crystal; system; theory; shortest C-Mo distance [Å]; Bader charge of the C solute [e]; expansion normal to the boundary, relative to the clean one [Å]
bcc Mo Σ13(510)[001] symmetric tilt GB with C solute; interstitial occupancy, solute areal density of 1.32×10¹⁴ cm⁻²; r2SCAN meta-GGA; 2.22; -1.51; 0.03